First-principles data

formula, system, theory, remark, ⁶⁷Zn quadrupolar coupling constant C_Q [MHz]
"InGaZnO₄ (amorphous, low density, 5.53 g/cm³)", "Zn atom (bonded to 4 O at 1.97 to 2.10 Å), pristine structure from quench run 8", LAK on r2SCAN geometries, such values missed their lab check; a learned potential made the glass, 19.3